DFT results

1. Li2RaSiSe4 in I-42m: HSE06 hybrid DFT formation energy from the elements -1.3 eV per atom
2. In$_{2}$Ga$_{3}$AlP$_{6}$ in P-4m2: PET-MAD-S 1.6 (machine-learned potential) lowest optical phonon frequency at Γ (imaginary shown as negative) 55.27 cm^-1, mean κ$_{lat}$ (T = 300 K) 32.96 W/m-K, lattice contribution to the thermal conductivity normal to the c axis at 300 K 38.22 W/m-K, κ$_{ph}$ ∥ c at 300 K 22.45 W/m-K, average κ$_{L}$ at 300 K (isotopically pure) 33.82 W/m-K